{"formula": "otherwise H-covered 4H-SiC(11-20)", "case": "reaction H(g) + F* → HF(g) (abstraction by a radical) at a surface Si atom, a neighbouring C bears H, 1.07 nm² cell", "xc": "ωB97M-V//r2SCAN+rVV10", "remark": "r2SCAN+rVV10 missed its lab check on barriers; a barrierless path may exist; a lower path may exist", "energy barrier measured from the adsorbed state [eV]": 1.81, "apparent activation energy (TS relative to the separated reactants) [eV]": 1.85, "energy barrier of the reverse surface reaction, from adsorbed products [eV]": 1.21, "overall reaction barrier, maximum energy rise from any state to a subsequent state, including product desorption [eV]": 1.85}
{"formula": "slab of Si(110) whose top-layer atoms are each capped with one H", "case": "etch step H2O2(g) → H2O (near the surface, with no covalent bond to it) + O (on the site's own Si and its neighbour H), with the surface's Si-H (the named bond) parted (the first reaction of H2O2 near the Si-H end group's bond of (*Si)(*SiH)2SiH), 1.25 nm² cell", "xc": "RPBE//r2SCAN+rVV10", "remark": "r2SCAN+rVV10 missed its lab check on barriers; another bond may react more easily", "activation energy E_a with respect to the adsorbed reactant state [eV]": 0.82, "E(TS) − E(separated reactants) [eV]": 0.90, "E_a (reverse) [eV]": 4.72, "overall E_a (max. rise from any state to a later state) [eV]": 0.90}
{"formula": "hydrogenated amorphous silicon, with 10% H (modelled as H12Si108)", "case": "reaction Si-H + HBr → Si-Br + H2 of one molecule with one Si-H bond, at one 1.49 Å bond picked for a low transition state, with the attacked Si bonded to H at 1.49, Si at 2.32, Si at 2.32 and Si at 2.35 Å, and the leaving H to 1 Si", "xc": "PBE0-D3(BJ) on r2SCAN+rVV10 geometries", "remark": "barely checked against measurements; a learned potential made the glass; other bonds change too; probably about 0.2 eV too low, to judge by coupled cluster on molecules; the highest of 3 saddles; a higher saddle may lie on the way", "barrier height from the molecule's lowest-energy configuration adjacent to the bond [eV]": 0.18}
{"formula": "clean anatase TiO2 (001) slab", "case": "etch step *TiCl3 + HCl(g) → *TiCl3-Cl + H (on 1 Cl) (HCl splitting its H-Cl bond; once the site has reacted with 3 HCl), 1.28 nm² cell", "xc": "RPBE//r2SCAN+rVV10", "remark": "not checked against measurements; a barrierless path may exist; a higher saddle may lie on the way; the saddle covers only a later part of the step; the surface is metastable, as it has a lower form", "energy barrier from the adsorbed state [eV]": -0.03, "energy of the transition state relative to the isolated reactants [eV]": 0.12, "effective barrier, defined as the largest rise from any state to a later state [eV]": 0.15}